According to ωB97M-V/SMD//B3LYP-D4 with no outer waters, the water-solvated [As(C3H3O4)(OH)2] complex (trigonal pyramidal, singlet, ligand bound by 1 carboxyl O, protonated at carboxyl O; ligand, in any protonation state: malonate) has an intrinsic atomic orbital partial charge on arsenic of 1.42 e, an intrinsic atomic orbital charge on the malonate ligand of -0.58 e, an average IAO charge per hydroxide ligand of -0.42 e and a highest IAO charge on any H atom of 0.418 e.

According to ωB97M-V/SMD//B3LYP-D4 with no outer waters, the monoanion [As(HPO4)(OH)4]⁻ in water solution (trigonal bipyramidal, singlet, ligand bound by 1 phosphoryl O, protonated at phosphoryl O; ligand, in any protonation state: phosphate) has an intrinsic atomic orbital partial charge on arsenic of 2.16 e, a Σq_IAO over the HPO4 ligand of -1.44 e, an average IAO charge per hydroxide ligand of -0.43 e and a highest IAO charge on any H atom of 0.425 e.